First-principles data

## Cu (Fm-3m), decohesion at a (111) layer of selenium atoms substituting for copper, 4.52 Se atoms/nm² (1 per 4 primitive surface cells), charge-neutral supercell, cleaved between atomic layers 2.06 Å apart, Se on the relaxed cleavage surface
r²SCAN results
work function φ (of the face with Se): 4.9 eV